Calculated properties

Crystal  Space group  Method  589 nm absorption coefficient due to k-conserving transitions [per μm]
Ag2 F8 Na1 Tc1  #10  r2SCAN+rVV10 shifted to the HSE06 gap  4.1
SrIrSbO6  P-31c  r2SCAN shifted to the HSE06 gap  19